r2SCAN ΔSCF on r2SCAN+rVV10 geometries run on pristine (10-10)-oriented slab of wurtzite-phase ZnO, surface Zn atom (bonded to 3 O, and to O of the adsorbate; 0.1 Å above the adsorbate-free surface's top heavy atom; one of 2 alike) beside the adsorbed product of the step MoO2Cl* → MoO2* + Cl* (earlier: MoO2Cl2 dissociates at its bond to Cl), at a coverage of 0.75/nm² (remark: its lab check passed, but had no case like this; the product may have lower forms) finished: Zn 2p3/2 binding energy shift relative to the substrate peak = -0.07 eV, initial-state Zn 2p3/2 chemical shift referenced to the substrate signal = -0.11 eV, Zn 2p3/2 final-state shift vs. the substrate line = 0.04 eV
PBEsol ΔSCF on r2SCAN+rVV10 geometries run on a-InGaZnO4 functionalized with OH at 6.9 groups/nm², Zn atom (bonded to 2 C, and to O of the surface) of intact adsorbed ZnMe2, at a coverage of 0.86/nm² (remark: its lab check passed, but had no case like this; one small patch, and a learned potential made the glass; the surface is metastable, as it has a lower form) finished: Zn 2p3/2 binding energy shift relative to the substrate peak = 0.64 eV